First-principles data

Formula; Space group; System; Method; Remark; Ru-rich equilibrium activation enthalpy of diffusion via V_Ru, with its most stable site as the zero of energy [eV]; Equilibrium activation energy for diffusion by the Al vacancy mechanism, relative to its most stable site (Ru-rich limit) [eV]; Equilibrium activation energy for diffusion by the Ru vacancy mechanism, relative to its most stable site (Al-rich limit) [eV]; Al-rich equilibrium activation enthalpy of diffusion via V_Al, with its most stable site as the zero of energy [eV]
AlRu; Pm-3m; solute Au atoms, chemical potentials bounded by the elemental phases or spontaneous vacancy formation, competing compounds not considered; PBEsol on r2SCAN geometries; "the same calculation in r2SCAN missed its lab check; this route is in doubt"; 4.13; 7.30; 2.87; 11.06